DFT results

Q: What does PBEsol give for Zr4MnAl7 (space group Amm2)?
A: The volumetric mass density is 4.934 g/cm^3, the average nearest-neighbor distance is 2.700 Å, the unit-cell edge length a is 8.623 Å, the b-axis lattice constant is 5.254 Å, the unit cell dimension c is 9.044 Å and the mean separation ⟨d⟩ between manganese and its 6 closest neighbors is 2.593 Å.

Q: What does PBEsol give for monoclinic Ta4AsP3 (space group C2)?
A: The volumetric mass density is 11.65 g/cm^3, the average nearest-neighbor distance is 2.521 Å, the unit-cell edge length a is 4.732 Å, the b-axis lattice constant is 11.36 Å, the unit cell dimension c is 4.731 Å and the β (conventional cell) is 90.40 deg.